Within hybrid DFT (HSE06), the (010) MgCu2SiSSe3 surface in Cm, monoclinic (7.9 Å film) is found to have an electron affinity χ of 3.60 eV.
Within DFT (PBEsol), a neutral O vacancy (next to 6 Zn) in CdZn5O6 in C2/m (24-atom cell) is found to have a calculated largest gap near E_F of 0.362 eV and a calculated energy gap between occupied and unoccupied states of 0.362 eV.
Within MS1, the (100) surface of CrMnAl in I4mm (7.1 Å film) (remark: doubtful) is found to have a calculated band gap of 0.00 eV.
Within hybrid DFT (HSE06), neutral antisite As on the P sublattice (next to 4 In) in In5Al3P3As5 in Pm, monoclinic (32-atom cell) is found to have a calculated largest gap near E_F of 1.457 eV and a calculated energy gap between occupied and unoccupied states of 1.457 eV.
Within DFT (r2SCAN), a neutral interstitial O atom in Ga5AlN6 in Pmm2, orthorhombic (48-atom cell, from the pure elements) is found to have a formation enthalpy of 1.79 eV.
SrAu2Sn2 in P4/nmm, tetragonal was studied in rMS-RPBEl (remark: doubtful), where its density of states N(E) averaged over approximately E_F ± 0.2 eV equals 0.428 states/eV per atom.
Within hybrid DFT (HSE06), a neutral vacant Zn site (site 2 of 3) in Zn6Se5Te in P31m, trigonal (36-atom cell) is found to have a calculated largest gap near E_F of 2.311 eV and a calculated energy gap between occupied and unoccupied states of 0.000 eV.
Sc2Pt2Ga3Al in Cm was studied in DFT (PBEsol), where its V/N equals 16.7 Å³ per atom.
Within DFT (r2SCAN), a Na atom occupying a Cu lattice site in B2 PdCu in Pm-3m, cubic (1 in 16) is found to have a ΔE_sub of 0.56 eV.
Within DFT-LDA, the (11-20) LiSrP surface in P-6m2, hexagonal (8.5 Å film) is found to have an electron affinity χ of 2.73 eV.
Within MS1, neutral antisite Fe on the Sn sublattice in TaMnFeSn in F-43m, cubic (32-atom cell, from the pure elements) (remark: doubtful: it includes the strain energy of another functional's geometry) is found to have a formation enthalpy of 5.11 eV.
Within hybrid DFT (HSE06), Pb on a lattice site (site 1 of 2) in Ge in P43212, tetragonal (1 in 48) is found to have a ΔE_sub of 0.93 eV.
Hf3TiNi2Si4 in Amm2, orthorhombic was studied in DFT (PBEsol), where its polycrystalline longitudinal elastic wave velocity v_l equals 5.822 km/s, its polycrystalline shear wave velocity equals 3.360 km/s and its θ_D from the mean sound velocity equals 451.6 K.
Within MACE-MPA-0 (machine-learned potential), MgHg2SSe2 in Cm, monoclinic is found to have a V/N of 28.4 Å³ per atom.
Within DFT (r2SCAN), the (110) surface of Bi2Pd in Fm-3m (11.9 Å film) is found to have a density of states N(E) averaged over approximately E_F ± 0.2 eV of 0.370 states/eV per atom.
Ga3Al4As2Sb5 in P1, triclinic was studied in DFT (PBEsol), where its calculated largest gap near E_F equals 0.533 eV and its calculated energy gap between occupied and unoccupied states equals 0.533 eV.